First-principles data

Within r2SCAN+rVV10, BSe3Sr (P2_1/c) is found to have a conduction-band density-of-states effective mass of 1.5 m_0, a N_C (300 K) of 4.4e+19 per cm³, a gap to the next-higher conduction band of 0.00 eV, an effective mass of holes of 1.7 m_0, a density-of-states mass m_d* for holes of 3.4 m_0 and an effective density of states at the valence band edge at room temperature of 1.5e+20 per cm³. Within r2SCAN, half-Heusler NiPbZr is found to have a conduction-band density-of-states effective mass of 1.7 m_0, a N_C (300 K) of 5.7e+19 per cm³, a gap to the next-higher conduction band of 1.49 eV, an effective mass of holes of 0.74 m_0, a density-of-states mass m_d* for holes of 2.2 m_0 and an effective density of states at the valence band edge at room temperature of 8.3e+19 per cm³. Within r2SCAN, AgIrS2 (P2_1/m) is found to have a conduction-band density-of-states effective mass of 1.1 m_0, a N_C (300 K) of 2.8e+19 per cm³, a gap to the next-higher conduction band of 0.55 eV, an effective mass of holes of 0.78 m_0, a density-of-states mass m_d* for holes of 3.3 m_0 and an effective density of states at the valence band edge at room temperature of 1.5e+20 per cm³. AgPF6 (R-3) was studied in r2SCAN, where its conduction-band density-of-states effective mass equals 0.64 m_0, its N_C (300 K) equals 1.3e+19 per cm³ and its E(VB) − E(VB−1) equals 0.00 eV. Within r2SCAN+rVV10, C18H14Cl2CoN2 (P2/c) is found to have a conduction-band density-of-states effective mass of 13 m_0, a N_C (300 K) of 1.1e+21 per cm³, a ΔE to next CB (same spin) of 0.00 eV, a density-of-states mass m_d* for holes of 18 m_0, an effective density of states at the valence band edge at room temperature of 1.9e+21 per cm³ and a ΔE to next VB (same spin) of 0.00 eV. Br8Ce (C2/c) was studied in r2SCAN+rVV10, where its conduction-band density-of-states effective mass equals 33 m_0, its N_C (300 K) equals 4.9e+21 per cm³, its gap to the next-higher conduction band equals 0.00 eV, its effective mass of holes equals 3.4 m_0, its density-of-states mass m_d* for holes equals 3.5 m_0 and its effective density of states at the valence band edge at room temperature equals 1.7e+20 per cm³. Within r2SCAN+U+rVV10, FeGa2Cl8 (C2/c) is found to have a conduction-band density-of-states effective mass of 13 m_0, a N_C (300 K) of 1.2e+21 per cm³, a ΔE to next CB (same spin) of 0.17 eV, a density-of-states mass m_d* for holes of 19 m_0, an effective density of states at the valence band edge at room temperature of 2.2e+21 per cm³ and a ΔE to next VB (same spin) of 0.52 eV. BaLaAgTeS2 (Cmcm) was studied in r2SCAN+rVV10, where its conduction-band density-of-states effective mass equals 1.4 m_0, its N_C (300 K) equals 3.9e+19 per cm³, its gap to the next-higher conduction band equals 0.20 eV, its effective mass of holes equals 0.69 m_0, its density-of-states mass m_d* for holes equals 1.6 m_0 and its effective density of states at the valence band edge at room temperature equals 5e+19 per cm³. Cl6KNa2Np (R3) was studied in r2SCAN+rVV10, where its conduction-band density-of-states effective mass equals 25 m_0, its N_C (300 K) equals 3.1e+21 per cm³, its ΔE to next CB (same spin) equals 0.11 eV, its energy offset to the CBM of the other spin channel equals 0.77 eV, its density-of-states mass m_d* for holes equals 21 m_0 and its effective density of states at the valence band edge at room temperature equals 2.4e+21 per cm³. C4H11GaN2S2 (P2_1/c) was studied in r2SCAN+rVV10, where its conduction-band density-of-states effective mass equals 8.7 m_0, its N_C (300 K) equals 6.4e+20 per cm³, its gap to the next-higher conduction band equals 0.00 eV, its effective mass of holes equals 5.4 m_0, its density-of-states mass m_d* for holes equals 8.1 m_0 and its effective density of states at the valence band edge at room temperature equals 5.7e+20 per cm³. Within r2SCAN+rVV10, HgInSBr (P3m1) is found to have a conduction-band density-of-states effective mass of 0.20 m_0, a N_C (300 K) of 2.3e+18 per cm³, a gap to the next-higher conduction band of 2.48 eV, an effective mass of holes of 0.62 m_0, a density-of-states mass m_d* for holes of 2.2 m_0 and an effective density of states at the valence band edge at room temperature of 8.2e+19 per cm³. Within r2SCAN, In2(CN2)3 (R-3c) is found to have a conduction-band density-of-states effective mass of 0.93 m_0, a N_C (300 K) of 2.3e+19 per cm³, a gap to the next-higher conduction band of 1.15 eV, an effective mass of holes of 2.9 m_0, a density-of-states mass m_d* for holes of 7.2 m_0 and an effective density of states at the valence band edge at room temperature of 4.8e+20 per cm³.